First-principles data

Crystal & Space group & experimental value & Functional & Result \\
\hline
Ca2Pt2Zn & Fdd2, no. 43 & - & r2SCAN & ρ_calc 8.41 g cm⁻³; energy relative to the most stable decomposition products 24 meV per atom; cohesive energy per atom 4.33 eV per atom; total DOS at the Fermi energy 0.29 per eV per atom \\
CsRbTe & Pnma & - & r2SCAN & ρ_calc 3.86 g cm⁻³; energy relative to the most stable decomposition products -18 meV per atom; cohesive energy per atom 2.47 eV per atom \\
Rb2NiFeO4 & P2221, no. 17 & - & r2SCAN+U & ρ_calc 4.39 g cm⁻³; energy relative to the most stable decomposition products 26 meV per atom \\
TiBeB & Pnma, no. 62 & - & PBE & formation energy per atom -0.5 eV per atom \\
RbBiMgPdO6 & P312, no. 149 & - & r2SCAN+rVV10 & V/N 17 Å³ per atom \\
CaFeO3 (calcium ferrate(IV)) & R-3c, no. 167 & - & r2SCAN+U & magnetic moment per atom 0.8 μB per atom \\
LiSr2Mg2N3 & P63/mmc, no. 194 & - & derived from the RPA on formation and cohesion (on PBEsol's orbitals) & random-phase approximation (RPA) formation energy E_f normalized per N atom -1.86 eV \\
LiPO3 (lithium metaphosphate) & Aem2, no. 39 & - & DD-r2SCANH & difference between the lowest direct and fundamental band gaps (E_dir − Eg) in DD-r2SCANH 0.45 eV \\
Sr3CoPdO5 & C2221, no. 20 & - & r2SCAN+U & magnetic moment per atom 0.0 μB per atom \\
HgMnCrF6 & P42/mmc, no. 131 & - & PBE & magnetic moment per atom 0.9 μB per atom \\
MnO & P42/mnm & MnO (cubic, Fm-3m): formation enthalpy = -385.1 kJ/mol, or -1.996 eV/atom (298 K) & r2SCAN & formation energy per atom -1.9 eV per atom \\
ScCuSi & P-6m2, no. 187 & ScCuSi (TiNiSi type, Pnma): density = 4.81 g/cm³ (X-ray density, X-ray diffraction) & r2SCAN & ρ_calc 4.85 g cm⁻³; energy relative to the most stable decomposition products 41 meV per atom; cohesive energy per atom 4.85 eV per atom; total DOS at the Fermi energy 0.28 per eV per atom \\
fluorite-type plumbous fluoride & - & - & PBE & Pb s-orbital contribution to the top of the valence band 30 % \\
Na4FeO3 & Cc, no. 9 & - & r2SCAN & magnetic moment per atom 0.0 μB per atom \\
YAgTe2 & P-421m, no. 113 & - & r2SCAN+rVV10 & formation energy per atom -1.1 eV per atom \\
H2O (dihydrogen monoxide) & P42nm, no. 102 & H2O (ice, P63/mmc): formation enthalpy = -292.72 kJ/mol, or -1.0113 eV/atom (298 K) & r2SCAN+rVV10 & formation energy per atom -1.1 eV per atom \\